Computed values

polar orthorhombic HfO$_2$ doped with 3.12% Mg (cation-site basis) with both compensating (1.56%) and uncompensated (1.56%) vacancies on the O sites (zero external stress, random alloy modelled by one Hf$_{31}$MgO$_{62}$ SQS) was studied in HSE (remark: not checked against measurements), where its Hill bulk modulus equals 210 GPa and its Hill shear modulus equals 109 GPa. monoclinic (P21/c) Hf0.5Zr0.5O2 with Na on 6.25% of the cation sites and compensating vacancies on 4.69% of the O sites (stress-free, one quasi-random Hf15Zr15Na2O61 cell) was studied in r2SCAN+rVV10 (remark: not checked against measurements), where its Hill bulk modulus equals 192 GPa and its Hill shear modulus equals 87 GPa. Mg,W-codoped polar orthorhombic ZrO$_2$ (Pca2₁) with 6.25% Mg and 6.25% W on the cation sites (zero external stress, random alloy modelled by one Zr$_{28}$Mg$_2$W$_2$O$_{64}$ SQS) was studied in LDA (remark: not checked against measurements), where its Hill bulk modulus equals 209 GPa and its Hill shear modulus equals 102 GPa. polar orthorhombic (Pca21) ZrO2 with Ba on 6.25% of the cation sites and Nb on 12.5% of the cation sites (stress-free, one quasi-random Zr26Nb4Ba2O64 cell) was studied in r²SCAN (remark: not checked against measurements), where its Hill bulk modulus equals 152 GPa and its Hill shear modulus equals 86 GPa. Within LDA, Y,Mo-codoped polar orthorhombic HfO$_2$ (Pca2₁) with 6.25% Y and 3.12% Mo on the cation sites (zero external stress, random alloy modelled by one Hf$_{29}$Y$_2$MoO$_{64}$ SQS) (remark: not checked against measurements) is found to have a Hill bulk modulus of 228 GPa and a Hill shear modulus of 114 GPa. Within LDA, Y,V-codoped polar orthorhombic Hf$_{0.5}$Zr$_{0.5}$O$_2$ (Pca2₁) with 9.38% Y and 9.38% V on the cation sites (zero external stress, random alloy modelled by one Hf$_{13}$Zr$_{13}$Y$_3$V$_3$O$_{64}$ SQS) (remark: not checked against measurements; uncertain, as one strain is very soft) is found to have a Hill bulk modulus of 195 GPa and a Hill shear modulus of 78 GPa. Pca2₁ ZrO$_2$ with 3.12% V on cation sites and 1.56% N on anion sites (zero external stress, random alloy modelled by one Zr$_{31}$VO$_{63}$N SQS) was studied in r2SCAN+rVV10 (remark: not checked against measurements), where its Hill bulk modulus equals 199 GPa and its Hill shear modulus equals 104 GPa. HfO$_2$:Ba,Ta (3.12 and 6.25 cat%, respectively) in the monoclinic P21/c phase (zero external stress, random alloy modelled by one Hf$_{29}$Ta$_2$BaO$_{64}$ SQS) was studied in r2SCAN+rVV10 (remark: not checked against measurements), where its Hill bulk modulus equals 178 GPa and its Hill shear modulus equals 99 GPa.